{"compound": "amorphous Al60Hf28Sr12 oxide", "method": "r2SCAN with HSE06's shift", "remark": "a learned potential made the glass", "computed optical band gap (Tauc) [eV]": 5.73, "index of refraction at 633 nm": 1.808}
{"compound": "amorphous W79N21", "method": "r2SCAN meta-GGA", "remark": "a learned potential made the glass", "mass density [g cm⁻³]": 17.04, "mean number of nearest neighbours": 10.9, "mean bond length [Å]": 2.752, "formation energy per atom [eV per atom]": 0.193}
{"compound": "glassy Al30Sc14.8O31.5N23.8", "method": "r2SCAN with HSE06's shift", "remark": "a learned potential made the glass", "computed optical band gap (Tauc) [eV]": 4.13, "index of refraction at 633 nm": 2.056}
{"compound": "amorphous Al66Y34 oxide", "method": "r2SCAN with HSE06's shift", "remark": "a learned potential made the glass", "computed optical band gap (Tauc) [eV]": 5.75, "index of refraction at 633 nm": 1.788}
{"compound": "glassy Hf14.1Al13.8La9.3O62.8", "method": "r2SCAN with HSE06's shift", "remark": "a learned potential made the glass", "computed optical band gap (Tauc) [eV]": 5.72, "index of refraction at 633 nm": 1.950}
{"compound": "glassy Ta15.7Ti11.1Si4O69.3", "method": "r2SCAN+rVV10", "remark": "a learned potential made the glass", "mass density [g cm⁻³]": 5.841, "elastic modulus (E) [GPa]": 102, "cation coordination number (mean)": 5.39, "mean bond length [Å]": 1.908, "formation energy per atom [eV per atom]": -3.10}
{"compound": "glassy germanium-antimony-selenium (33 at.% Ge, 7 at.% Sb and 60 at.% Se)", "method": "r2SCAN+D3", "remark": "a learned potential made the glass", "formation energy per atom [eV per atom]": -0.180}
{"compound": "glassy In24.9Zn18.8O56.2", "method": "r2SCAN+rVV10", "remark": "a learned potential made the glass", "mass density [g cm⁻³]": 6.412, "elastic modulus (E) [GPa]": 99.3, "cation coordination number (mean)": 4.97, "mean bond length [Å]": 2.099, "formation energy per atom [eV per atom]": -1.67}
{"compound": "glassy Zn25.3Ga11.4Sn7O56.3", "method": "r2SCAN+rVV10", "remark": "a learned potential made the glass", "mass density [g cm⁻³]": 5.675, "elastic modulus (E) [GPa]": 102, "cation coordination number (mean)": 4.59, "mean bond length [Å]": 1.980, "formation energy per atom [eV per atom]": -1.72}
{"compound": "glassy Ga27.2Zn13.8Mg2.2O56.8", "method": "r2SCAN with HSE06's shift", "remark": "a learned potential made the glass", "index of refraction at 633 nm": 1.900}
{"compound": "glassy arsenic-tellurium-selenium-sulfur (46 at.% As, 5 at.% Te, 29 at.% Se and 20 at.% S)", "method": "r2SCAN with HSE06's shift", "remark": "a learned potential made the glass; this method failed a lab check: Tauc gap, between like materials", "computed optical band gap (Tauc) [eV]": 1.45}
{"compound": "amorphous Si78Sr22 oxynitride with 59% N", "method": "r2SCAN+rVV10", "remark": "a learned potential made the glass", "mass density [g cm⁻³]": 3.194, "elastic modulus (E) [GPa]": 114, "cation coordination number (mean)": 4.57, "mean bond length [Å]": 2.020, "formation energy per atom [eV per atom]": -1.90}
{"compound": "glassy Zn19.2In12.6Sn10O58.2", "method": "r2SCAN with HSE06's shift", "remark": "a learned potential made the glass", "index of refraction at 633 nm": 2.113}
{"compound": "glassy Ga14.8In13.1Zn9Hf4.1O59", "method": "r2SCAN meta-GGA", "remark": "a learned potential made the glass", "static k value": 14.6}
{"compound": "amorphous Sb15Te56S20Se9", "method": "r2SCAN+rVV10", "remark": "a learned potential made the glass", "mass density [g cm⁻³]": 5.216, "elastic modulus (E) [GPa]": 19.4, "mean number of nearest neighbours": 2.32, "mean bond length [Å]": 2.686, "formation energy per atom [eV per atom]": 0.0127}
{"compound": "amorphous In65Hf24Zr11 oxide", "method": "r2SCAN meta-GGA", "remark": "a learned potential made the glass", "static k value": 17.4}